Simulation summary

When the band of the Si-O stretch of O bonded to Si and Y (the higher in wavenumber of 2 such; one mode per cell) at the reacting site before the step Y-O-H* + HfCl4 → Y-O-HfCl3* + HCl (earlier: YCp3 binds at O-H and loses Cp as CpH, then H2O replaces the grafted group's Cp with OH, releasing CpH (twice)) on α-cristobalite SiO2(101) with 4.9 single silanols per nm² (1.6 nm² cell) is calculated with rev-vdW-DF2 (remark: such values missed their lab check in r2SCAN+rVV10; one OH had gained or lost an atom beforehand, which the equation doesn't show), the harmonic wavenumber is 1057 1/cm.
We ran r2SCAN+rVV10 on the band of the antisymmetric C-H stretch of CH3 bonded to N (mixed with the C-H stretch of CH3 bonded to N; the 2nd highest in wavenumber of 3 such; 9 modes per cell) at the reacting site after the step Ti(NMe2)4 → Ti(NMe2)3* + NMe2* on Ir(111) (clean) (in-plane cell area of 1.0 nm²) (remark: such values missed their lab check in r2SCAN+rVV10; the product may have lower forms) and found that its intensity-weighted harmonic frequency ΣI_iω_i/ΣI_i is 3012 1/cm, its ν_anh (Morse estimate) is 2875 1/cm and its ω_harm (D in place of H) is 2234 1/cm.
We ran r2SCAN+rVV10 on the band of the Al-O stretch of OH bonded to two Al (mixed with the bend of OH bonded to two Al; 3 modes per cell) at the reacting site after the step O-H* + MoCl5 → O-MoCl4* + HCl on hydroxylated α-Al₂O₃(0001) (15.3 bridging OH/nm²) (in-plane cell area of 1.4 nm²) (remark: such values missed their lab check in r2SCAN+rVV10; the product may have lower forms; less sure, as it couples to atoms that were held) and found that its intensity-weighted harmonic frequency ΣI_iω_i/ΣI_i is 713 1/cm.
When a loss peak (mostly the O-H stretch of hydrogen-bonded OH bonded to Al and In) in the infrared difference spectrum (after less before, reacting groups only, field normal to the surface, 20 cm-1 line width) of the step O-AlCl2* + H2O → O-AlCl(OH)* + HCl (earlier: AlCl3 monomer binds at O-H and loses Cl as HCl) on amorphous InGaZnO₄ with a surface OH density of 6.9 nm⁻² (in-plane cell area of 1.2 nm²) is calculated with r2SCAN+rVV10 (remark: such values missed their lab check in r2SCAN+rVV10; one small patch, and a learned potential made the glass; noisy force constants; the product may have lower forms), the harmonic wavenumber is 3057 1/cm.